Computed values

Bi2Te2S, freestanding sheet, +2% in-plane biaxial strain
functional: PBE+D4
mean electron effective mass: 0.09 electron masses

SbTaN2O in Fmmm
functional: optB88-vdW
formation energy: -1.09 eV per atom

Eu2BN2F in Pnma
functional: PBE+U
net magnetic moment: 2.33 μB per atom

RhAl in P3m1
functional: DFT-PBE
density of states within about 0.2 eV of the Fermi level: 0.717 states/eV per atom
mean Fermi velocity: 4.634 10⁵ m/s
shear modulus (Hill average): 58.05 GPa
Young's modulus (Hill average): 153.5 GPa
elastic constant C11: 239.8 GPa
elastic constant C12: 89.50 GPa

Pt2CdZn in P4/mmm
functional: DFT-r2SCAN
lowest optical phonon at the zone centre (negative if imaginary): 73.03 cm⁻¹

Ti4CdAlC2 in P-6m2
functional: MACE-MPA-0 (machine-learned potential)
elastic constant C44: 63.80 GPa

TiN in Fm-3m, at the lattice parameters of ScN
functional: MACE-MPA-0 (machine-learned potential)
shear modulus (Hill average): 85.18 GPa
Young's modulus (Hill average): 207.0 GPa
elastic constant C11: 199.8 GPa
elastic constant C12: 81.94 GPa
elastic constant C44: 109.1 GPa
Poisson's ratio (Hill average): 0.215
lab value: unstrained TiN (cubic, Fm-3m): shear modulus 192 GPa, Young's modulus 370 GPa, Poisson's ratio 0.19

LuDyFe4 in F-43m, (001) biaxial strain, ε = +1.2%
functional: MACE-MPA-0 (machine-learned potential)
volume: 16.0 Å³ per atom

diamond cubic Si in Fd-3m
functional: DFT-PBE
shear modulus (Hill average): 61.93 GPa
Young's modulus (Hill average): 150.8 GPa
elastic constant C11: 151.7 GPa
elastic constant C12: 57.43 GPa
elastic constant C44: 74.36 GPa
lab value: shear modulus 65.97 GPa (298 K), Young's modulus 170 GPa (single crystal, LSI chip), C11 165.7 GPa (cubic, single crystal), C12 63.93 GPa (298 K), C44 79.51 GPa (diamond, single crystal)

GeBi2SeTe3 in Imm2, at a pressure of 3 GPa
functional: DFT-r2SCAN
volume: 30.8 Å³ per atom

cubic Laves phase LuAl2 in Fd-3m
functional: rev-vdW-DF2
density of states within about 0.2 eV of the Fermi level: 0.612 states/eV per atom
shear modulus (Hill average): 63.48 GPa
Young's modulus (Hill average): 152.7 GPa
elastic constant C11: 185.0 GPa
elastic constant C12: 36.05 GPa
elastic constant C44: 57.07 GPa

ZrNb3Si2C6 in P3m1
functional: DFT (LDA)
calculated band gap: 0.00 eV

SrCaRe2Bi4 in P4mm
functional: DFT (LDA)
formation energy: 0.04 eV per atom

Al6PAs5 in Pm, -4.5% (001) biaxial strain, out-of-plane dimension fixed
functional: DFT-PBE
hole mass (harmonic mean over directions): 0.284 m_e

ordered In0.25Al0.75N in Pm, at the lattice parameters of GaAl3N4
functional: DFT-PBE
hole mass (harmonic mean over directions): 0.779 m_e

NbIn7 in Im-3m
functional: DFT-PBE
density: 7.698 g/cm³
mean distance to the nearest neighbour: 3.155 Å
lattice constant a: 7.286 Å
mean distance from the In site to its 8 nearest neighbours: 3.155 Å

cubic NaTaO3 in Pm-3m
functional: vdW-DF-C09
remark: doubtful
mean electron effective mass: 0.39 electron masses

InScO3 in P63/mmc, (0001) biaxial strain, ε = +1.5%
functional: DFT-PBEsol
strain normal to the (0001) plane: -1.141 %

BaSrHfZrO6 in P42/mmc
functional: MACE-MPA-0 (machine-learned potential)
formation energy: -3.44 eV per atom

SnSb2Se2Te2 in R-3m
functional: PET-OMat-S (machine-learned potential)
bulk modulus: 47 GPa

Cd2Ge2N3I3 in R3
functional: SevenNet-0 (machine-learned potential)
formation energy: 0.13 eV per atom

Mo7RuN8 in P-3m1, (0001) biaxial strain, ε = -0.5%
functional: DFT-PBEsol
strain normal to the (0001) plane: 0.290 %

moissanite-6H (SiC), (10-10) biaxial strain, ε = +2%
functional: GLLB-SC
calculated smallest direct gap: 4.276 eV
lab value: unstrained SiC (cubic, F-43m): smallest direct gap 6.0 eV (300 K)

NbRu in Cmmm
functional: DFT-r2SCAN
density of states within about 0.2 eV of the Fermi level: 1.134 states/eV per atom
mean Fermi velocity: 4.722 10⁵ m/s